DFT results

Task: estimate the r²SCAN result for orthorhombic Cl4Cs3Tl (space group Fmm2).
Answer: net magnetic moment 0.0 μB/atom

Task: estimate the r²SCAN result for Ta5Sb4 (space group I4/m).
Answer: net magnetic moment 0.0 μB/atom